1. BaCaGa [P4/nmm]: PBEsol basal-plane resistivity scaling figure of merit (ρ0λ) 15.69 10⁻¹⁶ Ω m², ρ0λ along c 42.67 10⁻¹⁶ Ω m², Poisson's ratio (Voigt–Reuss–Hill average) 0.266, polycrystalline longitudinal sound velocity 3.066 km/s, shear sound speed (polycrystalline) 1.730 km/s, Debye characteristic temperature from elastic data 177.1 K
2. Hg2SnSiP4 [I-4]: N12 volume 22.7 Å³ per atom
3. AgCu2Zn [P4/mmm]: PET-OMat-S (machine-learned potential) volume 13.9 Å³ per atom
4. BaPt3Ag2 [P6/mmm]: HSE06 lowest optical phonon frequency at Γ (imaginary shown as negative) 18.46 1/cm